Simulation summary

Q: What does r²SCAN on HSE06 geometries give for the vacancy-Hf pair (VLa–HfLa) in A-La₂O₃ (charge -1, spin 1/2, about C1 symmetry, nucleus: O with 1 Hf at 2.09 Å, 1 O at 2.20 Å and 2 La at 2.41 to 2.56 Å, part of the defect, 2.2 Å from the atom with the most spin) (remark: this charge is never the stable one; not fully relaxed)?
A: The ¹⁷O quadrupolar coupling constant CQ is -6.99 MHz and the atomic spin population (Voronoi partitioning) is 0.454 electrons.

Q: What does r²SCAN on HSE06 geometries give for the Y-W pair (YHf–WHf) in hafnium zirconium oxide (HfZrO₄) [Pc] (polar orthorhombic phase, Hf and Zr in alternate (001) planes, charge -1, spin 1, about C1 symmetry, nucleus: O with 1 W at 2.10 Å, 2 Zr at 2.17 to 2.25 Å and 1 Hf at 2.23 Å, 2.1 Å from the atom with the most spin)?
A: The ¹⁷O quadrupolar coupling constant CQ is 1.53 MHz and the atomic spin population (Voronoi partitioning) is 0.062 electrons.

Task: estimate the DD-PBE0 on HSE06 geometries result for a W substitutional on Sn (WSn) in rutile SnO₂ [P4₂/mnm] (charge +1, spin 1/2, about D2h symmetry, nucleus: O with 3 Sn at 2.05 to 2.06 Å, 4.98 Å from the atom with the most spin, mean of 4 alike) (remark: sensitive to the k-mesh).
Answer: ¹⁷O quadrupolar coupling constant CQ 6.64 MHz and atomic spin population (Voronoi partitioning) 0.003 electrons

Task: estimate the r²SCAN on HSE06 geometries result for the Li-Cl pair (LiGa–ClO) in β-Ga₂O₃ [C2/m] (charge 0, spin 1/2, on the Ga site with 4 O at a mean 1.84 Å and the O site with 3 Ga at a mean 1.91 Å, about C1 symmetry, nucleus: O with 1 Li at 1.88 Å and 2 Ga at 1.89 to 2.00 Å, with the most spin).
Answer: ¹⁷O quadrupolar coupling constant CQ -10.3 MHz and atomic spin population (Voronoi partitioning) 0.721 electrons